DFT results

crystal & space group & case & functional & remark & result \\
\hline
PTe$_{2}$V$_{2}$ & - & ultrathin sheet & r2SCAN & - & density of states within about 0.2 eV of the Fermi level 0.617 states/eV per atom \\
ZrAl3-type InPd$_{3}$ & I4/mmm, #139 & - & LDA & doubtful & density of states within about 0.2 eV of the Fermi level 0.367 states/eV per atom \\
hcp Tc & P63/mmc & +2.4% uniaxial strain along [1-100] & PBEsol & - & density of states within about 0.2 eV of the Fermi level 1.025 states/eV per atom; mean Fermi velocity 4.927 10⁵ m/s; uniaxial stress, positive in tension 8.773 GPa \\
orthorhombic C$_{2}$PtSi$_{2}$Sn & Imm2, #44 & +2% uniaxial strain parallel to [100] & PBE & doubtful & density of states within about 0.2 eV of the Fermi level 0.161 states/eV per atom \\